Calculated properties

transition-state theory on r²SCAN+rVV10 gives the reaction AlCH3(g) + H* → AlH(CH3)* (insertion in a surface bond) at a surface In atom on hydrogen-covered InN(0001) (θ(H) = 3/4, in-plane cell area 1.30 nm²) (remark: not checked against measurements; a carrier lies partly on the slab's underside) a log10[k(400 °C)/s⁻¹], starting from the adsorbed state of 9.5, a log10[k(550 °C)/s⁻¹], starting from the adsorbed state of 10.3 and a log10[k(700 °C)/s⁻¹], starting from the adsorbed state of 10.8. transition-state theory on HSE06-D3(BJ)//r²SCAN+rVV10 predicts that the reaction O-H* + TiCl4 → O-TiCl3* + HCl (first ligand exchange) on hydroxylated MgO(111) (bridging OH coverage 13.1 nm⁻²) (A = 0.91 nm² per surface cell) (remark: r2SCAN+rVV10 missed its lab check on barriers; a lower path may exist; the path was followed in a higher electronic state; the saddle may be that of another motion) has a log10 of the rate constant in s⁻¹ from an intermediate at 100 °C of 8.4, a log10 of the rate constant in s⁻¹ from an intermediate at 200 °C of 9.2, a log10 of the rate constant in s⁻¹ from an intermediate at 300 °C of 9.7 and a log10 of the rate constant in s⁻¹ from an intermediate at 400 °C of 10.0. transition-state theory on HSE06-D3(BJ)//r²SCAN+rVV10 with a ωB97M-V cluster correction gives the etch step (*N)3SiF + HCl(g) → (*N)2SiClF + *NH (HCl breaking the Si-N back bond) on amorphous Si$_3$N$_4$ with NH$_2$ and NH surface densities of 4.3 and 4.3 nm⁻² (site: Si, initial bonds: F 1.61 Å, N 1.74 Å, N 1.74 Å, N 1.75 Å, bond broken: 1.74 Å, cell area: 1.16 nm²) (remark: r2SCAN+rVV10 missed its lab check on barriers; a higher saddle may lie on the way; a proton is already shared or passed in the adsorbed state; its edge-sharing tetrahedra may be unusually reactive; one patch of a glass that a learned potential made; one site of one small amorphous model; the saddle covers only a later part of the step; the surface is metastable, as it has a lower form) a log base 10 of the per-second reaction rate constant of the adsorbed species at 25 °C of -26.3, a log base 10 of the per-second reaction rate constant of the adsorbed species at 250 °C of -9.6 and a log base 10 of the per-second reaction rate constant of the adsorbed species at 600 °C of -0.7. transition-state theory on HSE06-D3(BJ)//r²SCAN+rVV10 gives the reaction Si-H* + AlCl3 → Si-AlCl2* + HCl (ligand exchange on a hydrogen-ended surface) on Si$_{0.5}$Ge$_{0.5}$(100)-(2×1) slab whose dimer atoms each carry one H (A = 1.22 nm² per surface cell) (remark: not checked against measurements; one random arrangement of the alloy; the products lie above the transition state) a log10[k(400 °C)/s⁻¹], starting from the adsorbed state of 3.0. transition-state theory on HSE06-D3(BJ)//r²SCAN+rVV10 with a CCSD(T) cluster correction gives the etch step (*O)3SiF + HF(g) + HF(g) → (*O)2SiF2 + *OH + HF(g) (HF breaking the Si-O back bond, with a second HF as the proton's relay) on amorphous SiO2 with 4.1 F per nm² (at the Si that starts bonded to F at 1.56, O at 1.61, O at 1.62 and O at 1.64 Å, whose 1.64 Å bond breaks, 1.45 nm² cell) (remark: r2SCAN+rVV10 missed its lab check on barriers; one patch of a glass that a learned potential made; one site of one small amorphous model; the surface is metastable, as it has a lower form) a log base 10 of the per-second reaction rate constant of the adsorbed species at 25 °C of -5.4, a log base 10 of the per-second reaction rate constant of the adsorbed species at 250 °C of 2.0 and a log base 10 of the per-second reaction rate constant of the adsorbed species at 600 °C of 5.9. transition-state theory on r²SCAN+rVV10 gives the reaction NH2(g) + H* → NH3(g) (abstraction by a radical) at a surface Si atom on H-covered 3C-SiC(001)-2×1 (1.52 nm² cell) (remark: this method missed its lab check on barriers; a higher saddle may lie on the way; an electron probably moves on adsorption; other bonds change too; the surface has already gained unpaired spins) a log10[k(1100 °C)/s⁻¹], starting from the adsorbed state of 10.0, a log10[k(1350 °C)/s⁻¹], starting from the adsorbed state of 11.0 and a log10[k(1600 °C)/s⁻¹], starting from the adsorbed state of 11.7. transition-state theory on HSE06-D3(BJ)//r²SCAN+rVV10 gives the reaction AsH2C(CH3)3(g) + CH3* → AsHC(CH3)3* + CH4(g) (exchange with a surface group; the molecule's H atom bonds to the surface group's C atom, and the rest of the molecule stays on the surface) at a surface In atom on otherwise clean (110)-oriented InSb surface (neighbouring Sb atom carrying H, lateral cell area 1.80 nm²) (remark: not checked against measurements) a log10[k(300 °C)/s⁻¹], starting from the adsorbed state of 2.7, a log10[k(400 °C)/s⁻¹], starting from the adsorbed state of 4.1 and a log10[k(500 °C)/s⁻¹], starting from the adsorbed state of 5.2. transition-state theory on ωB97M-V//r²SCAN+rVV10 gives the etch step *InCl2 + Cl2(g) → *InCl2-Cl + Cl (on 1 P), where Cl is shared with In (Cl2 splitting its Cl-Cl bond; once the site has reacted with 2 Cl2) on clean InP(110) slab (surface area of 1.47 nm² per cell) (remark: not checked against measurements; a barrierless path may exist; a higher saddle may lie on the way; a lower path may exist; the reference surface relaxed to a lower form; the saddle covers only a later part of the step) a log k (k in s⁻¹) for barrier crossing from the initial state at 25 °C of -4.0, a log k (k in s⁻¹) for barrier crossing from the initial state at 250 °C of 3.0 and a log k (k in s⁻¹) for barrier crossing from the initial state at 600 °C of 6.8. transition-state theory on rev-vdW-DF2//r²SCAN+rVV10 predicts that the reaction O-Ti(NMe2)3* + H2O → O-Ti(NMe2)2(OH)* + HNMe2 (co-reactant's ligand exchange; following O-H* + Ti(NMe2)4 → O-Ti(NMe2)3* + HNMe2; the grafted Ti is bonded to two O and one OH of the surface) on OH-covered a-Ta$_2$O$_5$ with 4.7 OH nm⁻² (A = 1.27 nm² per surface cell) (remark: r2SCAN+rVV10 missed its lab check on barriers; a barrierless path may exist; a higher saddle may lie on the way; a lower path may exist; one patch of a glass that a learned potential made; other bonds change too) has a log10[k(100 °C)/s⁻¹], starting from the adsorbed state of 10.2, a log10[k(200 °C)/s⁻¹], starting from the adsorbed state of 11.1, a log10[k(300 °C)/s⁻¹], starting from the adsorbed state of 11.6 and a log10[k(400 °C)/s⁻¹], starting from the adsorbed state of 12.0. transition-state theory on r²SCAN+rVV10 gives the reaction O-H* + AlMe2(OiPr) → O-AlMe(OiPr)* + CH4 (first ligand exchange) on hydroxylated wurtzite ZnO(0001), with 5.6 bridging OH per nm² (1.08 nm² cell) (remark: this method missed its lab check on barriers; the polar slab has an unscreened field) a log10 of the rate constant in s⁻¹ from an intermediate at 100 °C of -0.2, a log10 of the rate constant in s⁻¹ from an intermediate at 200 °C of 2.5, a log10 of the rate constant in s⁻¹ from an intermediate at 300 °C of 4.3 and a log10 of the rate constant in s⁻¹ from an intermediate at 400 °C of 5.5. transition-state theory on HSE06-D3(BJ)//r²SCAN+rVV10 gives the reaction Ge-H* + GaMe3 → Ge-GaMe2* + CH4 (ligand exchange on a hydrogen-ended surface) on Ge(100)-(2×1), with one H on each dimer atom (1.28 nm² cell) (remark: not checked against measurements) a log10[k(300 °C)/s⁻¹], starting from the adsorbed state of 4.5 and a log10[k(400 °C)/s⁻¹], starting from the adsorbed state of 5.7. transition-state theory on RPBE//r²SCAN+rVV10 predicts that the ligand transfer F* + AlCl(CH3)2 → Cl* + AlF(CH3)2, which hands Cl to a top Sn atom (originally bonded to 6 F) on SnF4(001) (1.65 nm² cell) (remark: r2SCAN+rVV10 missed its lab check on barriers; a higher saddle may lie on the way) has a log10 of the kinetic constant in s⁻¹ for the adsorbed molecule passing over the barrier at 150 °C of 5.3, a log10 of the kinetic constant in s⁻¹ for the adsorbed molecule passing over the barrier at 250 °C of 6.7 and a log10 of the kinetic constant in s⁻¹ for the adsorbed molecule passing over the barrier at 350 °C of 7.6.